DFT results

| compound | symmetry | case | method | result |
|---|---|---|---|---|
| AuPt₂ | I4/mmm, no. 139 | - | HISS | average volume per atom 16 Å3/atom |
| Pb7SnTe8 | Fm-3m | - | r2SCAN meta-GGA | average volume per atom 35 Å3/atom |
| CuSi₂ | Fm-3m, no. 225 | - | AM05 | electronic DOS in a window of about ±0.2 eV centered on the Fermi energy 0.355 states/eV per atom; average Fermi velocity 10.93 10⁵ m/s |
| LaCaSe₂ | P4/mmm, no. 123 | - | DFT-LDA | electronic DOS in a window of about ±0.2 eV centered on the Fermi energy 0.329 states/eV per atom; average Fermi velocity 7.108 10⁵ m/s |
| Zn₂Sr₂OSe₂F₂ | I4/mmm, no. 139 | - | r²SCAN+D4 | static ε_r 22 |
| IrNiRu₂Sr₂As₄ | C222, no. 21 | -2.4% (010) biaxial strain | PBEsol+DMFT | max. long-lived d moment (PM state) 0.089 μ_B; maximum instantaneous local moment of a d shell 1.468 μ_B; ratio of the quasiparticle effective mass to the band mass 1.117 |
| AgLi₃Cl₄ | I-42m, no. 121 | - | DFT (PBEsol) | formation enthalpy -1.5 eV atom⁻¹ |
| Pt6InAl | P4/mmm | - | HISS+SOC | average volume per atom 15 Å3/atom |
| W₂BiLiO₈ | I-4, no. 82 | - | DFT (PBEsol) | average volume per atom 13 Å3/atom |
| NaKRbCsS₂ | Pmm2, no. 25 | - | r2SCAN meta-GGA | maximum zone-centre phonon frequency ω_max of the modelled cell 216.4 1/cm; formation energy referenced to the P4mm phases of CsRbNa₂S₂ and CsRbK₂S₂ 30.99 meV/atom |
| CuYCaS₃ | C2/m, no. 12 | - | DFT (PBEsol) | calculated E_gap 0.4 eV |
| alpha-RbN₃ | I4/mcm, no. 140 | - | HSE06+BSE | binding energy of the lowest zero-momentum exciton 3.158 eV |
| Nb | Im-3m, no. 229 | -2% (001) biaxial strain | r2SCAN meta-GGA | resistivity–mean free path product in the basal plane 3.852 10⁻¹⁶ Ω m²; c-axis resistivity scaling figure of merit (ρ_0λ) 4.004 10⁻¹⁶ Ω m²; ΔE vs. the undeformed cell 11.51 meV/atom; mean in-plane normal stress in the tension-positive convention -5.161 GPa |
| ScSi₂TaO₈ | I-4m2, no. 119 | - | r2SCAN meta-GGA | electron effective mass 1.88 mₑ |
| InAgMg | F-43m, no. 216 | - | DFT-LDA | average volume per atom 21 Å3/atom |
| W₅V₃ | Im-3m, no. 229 | - | PET-OMAD-S (machine-learned potential) | VRH shear modulus G 86.05 GPa; aggregate Young's modulus Y (VRH) 231.7 GPa; elastic modulus C11 376.6 GPa; elastic modulus C12 189.0 GPa; elastic modulus C44 81.25 GPa; ν_VRH 0.346 |